Computed values

With rev-vdW-DF2, we obtain for the band of the symmetric N-H stretch of hydrogen-bonded NH2 bonded to two Si (one mode per cell) at the reacting site after the step N-MoCl4* + NH3 → N-MoCl3(NH2)* + HCl (earlier: MoCl5 binds at N-H and loses Cl as HCl; one surface proton had also moved) on β-Si3N4(0001) with 6.0 NH2 and 6.0 NH per nm² (1.5 nm² cell) (remark: not checked against measurements; the product may have lower forms) an infrared intensity (per cell, field normal to the surface) of 210 km/mol.